With r2SCAN+rVV10, we obtain for one Xe atom in Si₄O₅N₂ glass (at the transition state in one cell's bottleneck window, ringed by 7 silicon, 2 nitrogen and 5 oxygen atoms, centered 1.6 Å from the nearest atom of the unperturbed matrix, closest approach 2.56 Å between xenon and oxygen) (remark: a learned potential made the glass) a harmonic vibrational frequency of the guest's highest mode with the glass atoms frozen of 200 cm^-1 and a 2nd highest harmonic normal-mode frequency of the gas species with the glass network fixed of 120 cm^-1.

With ωB97M-V/SMD//B3LYP-D4, we obtain for the SiO₂ model cluster SiF₃-OSi(OH)₃ at the third transition state of its silicon–oxygen bond cleavage by HCl in aqueous medium (3 further explicit waters, etchant at 1 mol/L, its parts already together, associative path; at this point: Si-O breaks) a central Si atomic charge (IAO) of 1.89 e and a q_IAO(leaving O) of -0.90 e.

Calculations on the band of the O-H stretch of weakly hydrogen-bonded OH bonded to Si (2 modes per cell) at the reacting site before the step O-H* + HfBr4 → O-HfBr3* + HBr on low-cristobalite SiO₂(101) (single-silanol coverage: 4.9 nm⁻²) (in-plane cell area of 1.6 nm²) with PBEsol (remark: such values missed their lab check in r2SCAN+rVV10) yield an intensity-weighted band center in the harmonic approximation of 3491 cm^-1.

With ωB97M-V//PBE0-D3(BJ), we obtain for the gas-phase reaction CoCl2 + H2 → CoHCl + HCl (remark: not checked against measurements; the saddle lies below the separated products; oxidative addition wasn't searched) a ΔH‡ (298 K), one step, relative to separated reactants of 131.1 kJ mol⁻¹, a ΔG‡ (298 K, 1 bar), one step, relative to separated reactants of 157 kJ mol⁻¹, a ΔG‡ (500 K, 1 bar), one step, relative to separated reactants of 175 kJ mol⁻¹ and a ΔG‡ (700 K, 1 bar), one step, relative to separated reactants of 194 kJ mol⁻¹.

Calculations on a free-standing 0.42 nm diameter [100] nanowire of NiSi in Pnma (6 atoms per repeat, as Ni3Si3) with RPBE on rescaled r2SCAN geometries (remark: partly reconstructed from the ideal cut) yield a broadened density of states at the Fermi level (E_F in the band gap) of 0.0584 states/(eV atom).

With RPA+rSE@PBEsol//r2SCAN+rVV10, we obtain for HNMe2 adsorbed on Si0.5Ge0.5(100)-(2×1), with one H on each dimer atom (intact molecule, surface coverage 0.82 nm^-2) (remark: not checked against measurements; one random arrangement of the alloy) a binding energy to the surface (negative if bound) of -0.35 eV.

With LAK on r2SCAN geometries, we obtain for an H atom (of a hydroxyl; nearest O at 0.983 and 1.90 Å; its O has Ga at 1.91 Å (which has 4 O), Ga at 1.98 Å (5 O), In at 2.50 Å (6 O)) at interstitial H (charge +1; as a hydroxyl; nearest metals Ga at 2.4 Å, Ga at 2.5 Å, Ga at 2.8 Å, Ga at 2.8 Å and In at 3.2 Å) in amorphous indium gallium zinc oxide with an atomic ratio of In:Ga:Zn = 2:3:1 (remark: such values missed their lab check, which had only other elements; a learned potential made the glass) a NQCC C_Q for ²H of 0.236 MHz and a η (EFG) of 0.09.

Calculations on a suspended (110)-oriented film, 1.82 nm in thickness, of NiAl (nickel monoaluminide) in Pm3̄m (9-layer slab at 300 K, current in the [11̄0] direction) with RPBE on rescaled r2SCAN geometries (remark: not checked against measurements) yield a width-normalized ballistic conductance at ΔE_F = -0.2 eV of 21.6 G₀/nm, a width-normalized ballistic conductance at ΔE_F = -0.1 eV of 21.5 G₀/nm, a width-normalized ballistic conductance at ΔE_F = +0.1 eV of 21.5 G₀/nm and a width-normalized ballistic conductance at ΔE_F = +0.2 eV of 22.1 G₀/nm.

Calculations on HfCl4 adsorbed on disordered RuO2 layer on Ru(0001), with 3.8 OH per nm² (a model of ruthenium's native oxide) (1.57 nm² cell, gas at 10 Pa) with transition-state theory on rev-vdW-DF2//r2SCAN+rVV10 (remark: not checked against measurements; includes a change of the surface's moments; its electronic state is in doubt; one patch of a glass that a learned potential made) yield a log10 θ_eq of the intact molecule at 250 °C, neglecting reactions of 0.0.

With r2SCAN+rVV10, we obtain for the reaction HfI4 → HfI3* + I* at a full inhibitor layer of ethanol (bound by EtOH → C2H5O* + ½ H2; 5.7 per nm²) on Ru (0001), bare (A = 1.57 nm² per cell) (remark: not checked against measurements; a product has no bond to the surface, and might desorb; includes a rearrangement of the surface; other bonds change too; the inhibitors move aside, over an unknown barrier) a reaction energy from the separated reactants to the adsorbed products of -3.89 eV.

With r2SCAN+rVV10, we obtain for a short-circuited Mo(110)/Hf₀.₅Zr₀.₅O₂(001)/Mo(110) capacitor with a polar Pca2_1 film (8 cation planes thick, ordered alloy, bcc Mo strained to fit the film, abrupt single-domain model, polarization counted from cubic fluorite, polarized from bottom to top, with one O vacancy in the outermost layer at the bottom interface, one per 79 Å², neutral cell, planes counted from the interface that the polarization points away from) (remark: not checked against measurements) a N(E_F) in cation plane 7 of 0.0084 per eV per cation and a N(E_F) in cation plane 8 of 0.16 per eV per cation.

Calculations on the reactant complex of the gas-phase abstraction RuOF4 + CH3 → RuOF3 + CH3F (doublet) with PW6B95-D3(BJ)//ωB97X-D3(BJ) (remark: not checked against measurements) yield a relative enthalpy at 298 K (vs. separated reactants) of -15.7 kJ mol⁻¹.

Calculations on rhenium at an interstitial site (Reᵢ) in Si (elemental silicon) (charge -1, spin 1, about Td symmetry, nucleus: Re with 10 Si at 2.46 to 2.71 Å, part of the defect and with the most spin) with HSE06 (remark: transition-metal guests' couplings missed their lab check; sensitive to the k-mesh; the orbital term is left out, and may be large) yield an isotropic ¹⁸⁷Re hyperfine coupling a of -60.9 MHz and an axial ¹⁸⁷Re hyperfine coupling b (A∥ = a + 2b) of 0.00 MHz.

Calculations on gaseous Co(CH3O)(CO)2 with ωB97X-D3(BJ) yield a μ of 2.16 D.

With HSE06, we obtain for a substitutional chlorine impurity at the oxygen site (ClO) in sinoite (disilicon dinitride oxide) a nearest-neighbor Cl-Si distance (charge state +1) of 2.18 Å, a Δr(Cl) from the lattice site, q = +1 of 0.63 Å, a nearest-neighbor Cl-Si distance (charge state -1) of 2.42 Å and a Δr(Cl) from the lattice site, q = -1 of 1.83 Å.

Calculations on the gas-phase dissociative electron attachment e⁻ + MeCH=NH → HCNH⁻ + CH3 (parent molecule: ethanimine) with B2GP-PLYP-D3(BJ)//ωB97X-D3(BJ) (remark: not checked against measurements) yield a 0 K thermochemical threshold energy of 3.44 eV.

Calculations on W segregant at the Ti-terminated Mo(110)/TiN(111) coincidence interface (solute coverage 1 atom per 0.98 nm², 14:13 coincidence cell, 0.8° rotation, TiN strained 0.2% and -2.7%) with r2SCAN (remark: this method missed its lab check; an idealized interface, with no sites tried inside the TiN) yield a ΔW_sep per solute atom (Rice-Wang), solute on the Mo fracture surface, negative for embrittlement of 0.01 eV and a change in work of separation per unit area (solute on the Mo fracture surface) of 0.00 J m⁻².

Calculations on gaseous ZrCl(OH)⁻ (doublet, anion of: chloro(hydroxo)zirconium) with ωB97X-D3(BJ) yield a harmonic vibrational frequency of mode 1 of 6 (ascending order) of 30 cm^-1, a harmonic vibrational frequency of mode 2 of 6 (ascending order) of 312 cm^-1, a harmonic vibrational frequency of mode 3 of 6 (ascending order) of 314 cm^-1, a harmonic vibrational frequency of mode 4 of 6 (ascending order) of 324 cm^-1, a harmonic vibrational frequency of mode 5 of 6 (ascending order) of 620 cm^-1 and a harmonic vibrational frequency of mode 6 of 6 (ascending order) of 4039 cm^-1.

With ωB97X-D3(BJ), we obtain for gaseous SiHCl2CH2CHCH2 a μ of 1.85 D.

Calculations on the decomposition of CH₂OH* to HCHO* and H* on the Sc/Si-terminated (010) surface of ScSi indexed with c < a < b with RPBE//rev-vdW-DF2 (remark: not checked against measurements) yield a Δ_rE for separately adsorbed species of -0.74 eV.

With PBE0-D3(BJ)//ωB97X-D3(BJ), we obtain for the gas-phase dissociative ionization e⁻ + SiEt(OMe)2 → Si(OMe)2 + C2H5⁺ + 2 e⁻ (remark: not checked against measurements) a 0 K thermochemical threshold energy of 9.78 eV.

Calculations on the etch step CF3I(g) → CF3 (on 1 O and 2 Sr) + I (on 2 Sr) (CF3I breaking its C-I bond) on bare tetragonal SrTiO3(001), SrO-ended (1.21 nm² cell) with r2SCAN+rVV10 (remark: not checked against measurements) yield an energy barrier from the adsorbed state of 1.70 eV, an E_TS − E_separated reactants of 0.75 eV and a reverse activation barrier, E_a,rev of 4.43 eV.

Calculations on the reaction CCHCHC(O)CHC* → CHCHC* + CCHCO* on Rh(111) with r2SCAN+rVV10//rev-vdW-DF2 (remark: the same calculation in rev-vdW-DF2 missed its lab check; the slab's lower magnetic state isn't used) yield an E_a from the adsorbed reactant of 0.98 eV.

With r2SCAN+rVV10, we obtain for CF₄ adsorbed on hydroxylated monoclinic HfO₂(1̄11), with 2.3 terminal OH, 2.3 bridging OH and 2.3 H₂O per nm² (intact molecule, surface coverage 0.76 nm^-2) a shortest F-Hf bond length between adsorbate and surface of 2.82 Å and a largest C-F bond length change, adsorbed minus free molecule of 0.024 Å.